Calculated properties

compound & space group & method & occupation n_3d per Sc atom & centroid of the occupied Sc 3d PDOS (EF = 0) [eV] & occupation n_4d per Pd atom & centroid of the occupied Pd 4d PDOS (EF = 0) [eV] \\
\hline
tetragonal Pd14MgSc & P4/mmm & DFT-r2SCAN & 1.7 & -2.76 & 9.3 & -2.54 \\